First-principles data

formula  system  functional  remark  log10 k_fwd (s⁻¹) at 200 °C  log10 k_fwd (s⁻¹) at 300 °C  log10 k_fwd (s⁻¹) at 400 °C
elementary step HCHO* → HCO* + H* on CH₂CHCH₂-covered Ru(0001) with 2.9 preadsorbed CH₂CHCH₂ per nm²  1.02 nm² cell  harmonic transition-state theory on rev-vdW-DF2  this method missed its lab check on clean surfaces' barriers  12.3  12.5  12.6